DFT results

compound; space group; theory; average electron effective mass [m_e]
Rb₂SeO₃; P321, #150; DFT (r2SCAN); 1.70
Li2HfN2; P-3m1; DFT (r2SCAN); 0.74
NiVF₆; P-1, #2; r²SCAN+U; 35.00
LaTiSe3; Pnma; DFT (r2SCAN); 2.80
LiGeSbTe₃; P3m1, #156; r²SCAN+rVV10; 0.33
MgZnHfO4; Imma; DFT (r2SCAN); 0.41
painite (CaAl₉ZrO₁₅(BO₃)); -; DFT (r2SCAN); 1.10
KNaCo₂Br₈; P1, #1; r²SCAN+U+rVV10; 11.00